H-terminated Si(100)-(2×1) (one H per dimer atom), N atom (in C12H30HfN3; bonded to 2 C and Hf; one of 3 alike) of the adsorbed product of the step Si-H* + Hf(NEt2)4 → Si-Hf(NEt2)3* + HNEt2, 0.85 nm⁻² coverage
functional: r2SCAN ΔSCF on r2SCAN+rVV10 geometries
remark: its lab check passed, but had no case like this; the product may have lower forms
N 1s core-level binding energy (CLBE, from the surface's pre-adsorption vacuum level, aligned to one measured peak): 402.62 eV

SrTiO3-based perovskite alloy with 1 In on the Ti sublattice and 1 F on the O sublattice per 4 formula units, stress-free P1 cell, most stable ordering found, pseudocubic frame with a ≤ b ≤ c
functional: r2SCAN+rVV10
remark: this method missed its lab check; the cell is polar, so this may be a frozen ferroelectric's response; omits the quantum motion that keeps real SrTiO3 non-polar
a-axis soft-mode frequency: 41 cm⁻¹
frequency of the b-polarised soft phonon: 109 cm⁻¹
polar soft-mode frequency ωSM along c: 156 cm⁻¹
fractional soft-mode contribution to ε_ion along a: 0.11
proportion of the ionic dielectric response along b arising from the soft phonon: 0.13
soft-mode fraction of the ionic dielectric tensor component ε_ion,cc: 0.23

4H-SiC, Cu substitutional on Si, minimum-energy configuration at every charge state
functional: HSE
remark: not checked against measurements
E_f(strained) − E_f(unstrained) for q = -1 at EF = E_VBM, hydrostatic ΔV/V0 = -1.5%: 83 meV
E_f(strained) − E_f(unstrained) for q = -1 at EF = E_VBM, hydrostatic ΔV/V0 = +1.5%: -83 meV
change in defect formation energy at -2% biaxial strain in the (001) plane for charge state -1, with the Fermi level at the VBM: -44 meV
change in defect formation energy at +2% biaxial strain in the (001) plane for charge state -1, with the Fermi level at the VBM: -181 meV
ΔE_form (-1% strain, uniaxial stress ∥ [100], q = -1, EF at VBM, most stable orientation): -60 meV
ΔE_form (+1% strain, uniaxial stress ∥ [100], q = -1, EF at VBM, most stable orientation): -54 meV

F transfer from Al(N(CH3)2)2F* to the Al/Co-terminated CoAl(110) surface to give Al(N(CH3)2)2* and F*
functional: r2SCAN+rVV10//rev-vdW-DF2
remark: this method puts whole depositions too far uphill; the slab's lower magnetic state isn't used
ΔEr (each adsorbed species calculated separately): 0.83 eV

second transition state of Si-Ge bond breaking during aqueous etching of SiGe with NH3 (modeled by the SiH2(GeH3)-GeH3 cluster), 3 further explicit waters, etchant at 1 mol/L, direct path with no adduct; at this point: H transfer
functional: B3LYP-D4/C-PCM
distance between the central Si and the leaving Ge: 4.161 Å
unsigned wavenumber of the imaginary mode: 1312 cm⁻¹

atomic Cl adsorbed on fluorinated α-Al2O3(0001), with 15.3 bridging F per nm², adsorbate density 0.73 nm^-2
functional: RPBE-D3//r2SCAN+rVV10
remark: not checked against measurements
adsorption energy (negative if bound): -0.12 eV
adsorption energy per half Cl2 molecule consumed, free Cl2 as reference: 1.17 eV

MoOI on Si-terminated tetragonal MoSi2(112)
functional: optB88-vdW//rev-vdW-DF2
remark: the same calculation in rev-vdW-DF2 missed its lab check
adsorption energy E_ads (negative = bound): -5.80 eV
E_f (vs. Mo(s), HI(g), H2O(g), H2(g)): -2.64 eV

polar orthorhombic (Pca21) HfO2 with Gd on 6.25% of the cation sites and F on 3.12% of the anion sites, stress-free, one quasi-random Hf30Gd2O62F2 cell
functional: r²SCAN
direction-averaged clamped-strain static permittivity: 21.5
static k value along the long a-axis at fixed strain: 18.9
clamped static relative permittivity along b: 23.3
static relative permittivity εr along the polar c-axis at constant strain: 22.4